First-principles data

chromium trichloride (CrCl<sub>3</sub>), 2D sheet; PBE; valence band maximum below the vacuum level 6.54 eV
LiBiCl<sub>4</sub>, 2D sheet; RPBE; valence band maximum below the vacuum level 7.67 eV